{"compound": "Ta at the Σ7 (321)[-111] symmetric tilt grain boundary in bcc Mo", "system": "Mo-site substitution, d = 2.0 Å from the GB plane, GB area per solute 0.93 nm²", "method": "r2SCAN", "remark": "this method missed its lab check", "segregation energy from a substitutional site in bulk Mo (negative if bound) [eV]": 0.17}